Q: What does RPBE//rev-vdW-DF2 give for the reaction MoCl5* → MoCl4* + Cl* on Mo(321) precovered with 5.4 Al per nm² (1.11 nm² cell) (remark: the clean surface was searched harder than the layer; the clean surface's value is doubtful; the top lies below the separated reactants or products)?
A: The transition-state energy relative to that on the clean surface, both referenced to the gas phase is 1.83 eV.

Task: estimate the optB88-vdW//rev-vdW-DF2 result for the reaction Ru(acac)2(CO)2* → Ru(CH3C(O)CHC(CH2)O)(acac)(CO)2* + H* on Ru(10-15) predosed with 5.9 Al per nm² (1.69 nm² cell, acac: acetylacetonate) (remark: the same calculation in rev-vdW-DF2 missed its lab check on clean surfaces' barriers; the clean surface was searched harder than the layer; the clean surface's value is doubtful; it binds differently on the clean surface).
Answer: transition-state energy relative to that on the clean surface, both referenced to the gas phase -1.00 eV

Task: estimate the RPBE//rev-vdW-DF2 result for the reaction Rh(MeCp)* → Rh(cyclo[C(CH2)CHCHCHCH])* + H* on Rh(211) precovered with 5.6 O per nm² (1.07 nm² cell) (remark: the search may have missed a lower arrangement of the layer; it binds differently on the clean surface).
Answer: transition-state energy relative to that on the clean surface, both referenced to the gas phase 0.94 eV

Q: What does rev-vdW-DF2 give for the reaction HCOOH* → CHOH* + O* on Ir(111) precovered with 1.9 (Cp) per nm² (1.61 nm² cell) (remark: this method missed its lab check on clean surfaces' barriers; the layer has a lower arrangement that the search missed; the clean surface's cell may differ in width)?
A: The transition-state energy relative to that on the clean surface, both referenced to the gas phase is 0.01 eV.